DFT results

DFT (r2SCAN) gives the (As_Pd + Pd_As) defect complex in AsPdS [P2_13, no. 198] (charge: 0) a swap energy ΔE_swap for two nearby atoms of 2.60 eV.